With r2SCAN meta-GGA, we obtain for Ba1 Ge2 Ni5 in Immm an electrons per atom (filled shells, Ge 4p) of 3.3 and a band centre from the Fermi level (filled shells, Ge 4p) of -3.85 eV.
With r2SCAN+rVV10, we obtain for F3 H2 P1 in Cmc2_1 an electrons per atom (filled shells, P 3p) of 1.7, a band centre from the valence band top (filled shells, P 3p) of -4.88 eV, an electrons per atom (filled shells, H 1s) of 1.0, a band centre from the valence band top (filled shells, H 1s) of -3.15 eV, an electrons per atom (filled shells, F 2p) of 5.6 and a band centre from the valence band top (filled shells, F 2p) of -3.10 eV.
Calculations on Rh3 Sn1 in I4/mmm with r2SCAN meta-GGA yield an electrons per atom (filled shells, Rh 4d) of 8.3, a band centre from the Fermi level (filled shells, Rh 4d) of -2.67 eV, an electrons per atom (filled shells, Sn 5s) of 1.3, a band centre from the Fermi level (filled shells, Sn 5s) of -8.59 eV, an electrons per atom (filled shells, Sn 5p) of 2.6 and a band centre from the Fermi level (filled shells, Sn 5p) of -4.39 eV.
With r2SCAN meta-GGA, we obtain for Ac1 Pb1 Pt2 in Pmma an electrons per atom (filled shells, Pb 6s) of 1.6, a band centre from the Fermi level (filled shells, Pb 6s) of -8.82 eV, an electrons per atom (filled shells, Pb 6p) of 2.5 and a band centre from the Fermi level (filled shells, Pb 6p) of -2.78 eV.
With r2SCAN+U, we obtain for Mn2 O14 Si4 Zn3 in C2/c an electrons per atom (filled shells, Zn 3d) of 9.9, a band centre from the valence band top (filled shells, Zn 3d) of -5.20 eV, an electrons per atom (filled shells, Mn 3d) of 4.9, a band centre from the valence band top (filled shells, Mn 3d) of -3.36 eV, an electrons per atom (filled shells, Si 3p) of 0.9 and a band centre from the valence band top (filled shells, Si 3p) of -5.58 eV.
Calculations on sodium hexafluorotitanate in P321 with r2SCAN meta-GGA yield an electrons per atom (filled shells, Ti 3d) of 1.7, a band centre from the valence band top (filled shells, Ti 3d) of -2.37 eV, an electrons per atom (filled shells, F 2p) of 5.6 and a band centre from the valence band top (filled shells, F 2p) of -1.15 eV.
With r2SCAN meta-GGA, we obtain for Ag1 Al1 Ga1 in I4mm an electrons per atom (filled shells, Al 3p) of 2.2 and a band centre from the Fermi level (filled shells, Al 3p) of -4.55 eV.
Calculations on Ag1 C1 Co1 La2 in P4/mmm with r2SCAN meta-GGA yield an electrons per atom (filled shells, Ag 4d) of 9.7, a band centre from the Fermi level (filled shells, Ag 4d) of -5.25 eV, an electrons per atom (filled shells, C 2p) of 3.3 and a band centre from the Fermi level (filled shells, C 2p) of -3.00 eV.
With r2SCAN+rVV10, we obtain for CoN2F2 in P-3m1 an electrons per atom (filled shells, Co 3d) of 7.2, a band centre from the valence band top (filled shells, Co 3d) of -1.86 eV, an electrons per atom (filled shells, N 2p) of 3.0, a band centre from the valence band top (filled shells, N 2p) of -6.23 eV, an electrons per atom (filled shells, F 2p) of 5.7 and a band centre from the valence band top (filled shells, F 2p) of -5.18 eV.
With r2SCAN meta-GGA, we obtain for Al3 B28 in P1 an electrons per atom (filled shells, Al 3p) of 1.2, a band centre from the Fermi level (filled shells, Al 3p) of -8.22 eV, an electrons per atom (filled shells, B 2p) of 2.4 and a band centre from the Fermi level (filled shells, B 2p) of -6.08 eV.
With r2SCAN+rVV10, we obtain for Ca1 Cl5 In1 Pb1 in C2/c an electrons per atom (filled shells, Pb 6s) of 2.0, a band centre from the valence band top (filled shells, Pb 6s) of -6.62 eV, an electrons per atom (filled shells, Pb 6p) of 1.3, an electrons per atom (filled shells, In 5s) of 2.0, a band centre from the valence band top (filled shells, In 5s) of -1.88 eV and an electrons per atom (filled shells, In 5p) of 0.7.
With r2SCAN meta-GGA, we obtain for Ag1 Cu1 Se4 Sn1 in Imma an electrons per atom (filled shells, Sn 5p) of 2.1, an electrons per atom (filled shells, Se 4p) of 4.6 and a band centre from the Fermi level (filled shells, Se 4p) of -2.88 eV.
Calculations on Cr1 La2 N3 in C2/c with r2SCAN meta-GGA yield an electrons per atom (filled shells, N 2p) of 4.0 and a band centre from the Fermi level (filled shells, N 2p) of -3.73 eV.
Calculations on Mo1 Ni1 Ru1 W1 in Pmmm with r2SCAN meta-GGA yield an electrons per atom (filled shells, Ru 4d) of 7.3 and a band centre from the Fermi level (filled shells, Ru 4d) of -3.08 eV.
With r2SCAN meta-GGA, we obtain for Cs2 O8 Pb1 S2 in R-3m an electrons per atom (filled shells, S 3p) of 1.2, a band centre from the valence band top (filled shells, S 3p) of -5.91 eV, an electrons per atom (filled shells, O 2p) of 4.9 and a band centre from the valence band top (filled shells, O 2p) of -2.71 eV.
With r2SCAN+U, we obtain for F6 In1 Li2 V1 in P1 an electrons per atom (filled shells, In 5s) of 1.8, a band centre from the valence band top (filled shells, In 5s) of -1.77 eV, an electrons per atom (filled shells, In 5p) of 0.4, a band centre from the valence band top (filled shells, In 5p) of -4.95 eV, an electrons per atom (filled shells, V 3d) of 2.9 and a band centre from the valence band top (filled shells, V 3d) of -2.42 eV.
With r2SCAN+rVV10, we obtain for K2 N3 in Fdd2 an electrons per atom (filled shells, K 3p) of 6.0, a band centre from the Fermi level (filled shells, K 3p) of -16.04 eV, an electrons per atom (filled shells, N 2p) of 3.3 and a band centre from the Fermi level (filled shells, N 2p) of -7.50 eV.
With r2SCAN meta-GGA, we obtain for Au1 Pt1 Sr3 in P2_1/c an electrons per atom (filled shells, Pt 5d) of 9.5, a band centre from the Fermi level (filled shells, Pt 5d) of -2.78 eV, an electrons per atom (filled shells, Au 5d) of 9.9 and a band centre from the Fermi level (filled shells, Au 5d) of -4.74 eV.
With r2SCAN+U+rVV10, we obtain for CsKMoBr6 in P312 an electrons per atom (filled shells, Br 4p) of 5.5 and a band centre from the valence band top (filled shells, Br 4p) of -1.30 eV.
With r2SCAN meta-GGA, we obtain for Al4 Au3 Ca2 Sn1 in P-4m2 an electrons per atom (filled shells, Sn 5p) of 3.0 and a band centre from the Fermi level (filled shells, Sn 5p) of -3.76 eV.
Calculations on ScFeB4 in Pbam with r2SCAN meta-GGA yield an electrons per atom (filled shells, Sc 3d) of 1.8, a band centre from the Fermi level (filled shells, Sc 3d) of -3.75 eV, an electrons per atom (filled shells, Fe 3d) of 6.8, a band centre from the Fermi level (filled shells, Fe 3d) of -2.32 eV, an electrons per atom (filled shells, B 2p) of 2.6 and a band centre from the Fermi level (filled shells, B 2p) of -5.09 eV.
Calculations on BaCu2Ga in R-3m with r2SCAN meta-GGA yield an electrons per atom (filled shells, Ga 4p) of 3.2 and a band centre from the Fermi level (filled shells, Ga 4p) of -2.37 eV.
With r2SCAN meta-GGA, we obtain for In4 Ni4 Y3 in Immm an electrons per atom (filled shells, In 5p) of 2.3 and a band centre from the Fermi level (filled shells, In 5p) of -2.95 eV.
Calculations on C4H8MoNO3S2 in P2_1 with r2SCAN+rVV10 yield an electrons per atom (filled shells, N 2p) of 3.9, a band centre from the valence band top (filled shells, N 2p) of -6.03 eV, an electrons per atom (filled shells, H 1s) of 0.6, a band centre from the valence band top (filled shells, H 1s) of -5.84 eV, an electrons per atom (filled shells, Mo 4d) of 4.4 and a band centre from the valence band top (filled shells, Mo 4d) of -3.11 eV.